{"compound": "delafossite AlCuO2", "space_group": "R-3m", "method": "DFT (PBEsol)", "birefringence (extraordinary less ordinary index)": -0.347}